r2SCAN gives BaSrCuO3 (C2/m, monoclinic) an electron mass (along b) of 0.56 m_e and an electron mass (at 7° from the normal to the bc plane) of 18 m_e.
r2SCAN+U gives PbMn3(BO3)4 (R32, rhombohedral) a magnetisation of 0.63 T and a spin polarisation at Fermi level of 100 %.
r2SCAN gives Gd4GeO8 (Pnma, orthorhombic) a hole mass (along c) of 0.83 m_e.
r2SCAN+U gives SrMn2(P2O7)2 (P-1, triclinic) a largest spin moment within a sphere of 3.32 μB.
HSE06 gives PaIrPO (P4/nmm, tetragonal) a computed band gap with spin-orbit coupling of 0.00 eV.
HSE06 gives Bi2CmO4At (P4/mmm, tetragonal) a computed band gap of 1.17 eV.
r2SCAN+rVV10 predicts that Cu2HgSnTe2S2 (C2, monoclinic) has an electrons per atom (filled shells, Sn 5p) of 2.1, an electrons per atom (filled shells, Te 5s) of 1.8, a band centre from the Fermi level (filled shells, Te 5s) of -11.78 eV, an electrons per atom (filled shells, Te 5p) of 4.6, a band centre from the Fermi level (filled shells, Te 5p) of -3.21 eV and an electrons per atom (filled shells, S 3p) of 4.8.
r2SCAN+rVV10 predicts that Lu3SCl7 (P3m1, trigonal) has a field gradient Vzz (Lu) of 5.88 ×10²¹ V/m², a field gradient's asymmetry (Lu) of 0.49, a quadrupole coupling size (Lu) of 497 MHz, a highest NQR line (Lu) of 104 MHz, a field gradient Vzz (S) of -0.149 ×10²¹ V/m² and a field gradient's asymmetry (S) of 0.00.
r2SCAN predicts that AlSiP (P3m1, trigonal) has an electron effective mass of 0.36 electron masses.
r2SCAN gives Sr3Mg2Zn7 (R-3m, rhombohedral) a computed band gap of 0.00 eV.
r2SCAN predicts that Sc4BiSbSe2 (P2/m) has a states at the Fermi level of 0.50 per eV per atom.
r2SCAN+rVV10 predicts that Ba3Zn2Bi4 (C2/m, monoclinic) has a mean interband ε2 from 800 to 2500 nm of 16.
r2SCAN predicts that TlGaP4O12 (C2/m, monoclinic) has a formation energy of -2.21 eV per atom.
r2SCAN+U predicts that LiPuVF6 (P-31c, trigonal) has a hole mass (along c) of 39 m_e.
r2SCAN+rVV10 predicts that CuPd2F6 (C2/c) has a magnetic moment of 0.00 μB per atom.
r2SCAN predicts that Ag2In (C2/c, monoclinic) has a resistivity times mean free path along worst axis of 11.6 ×10⁻¹⁶ Ω m².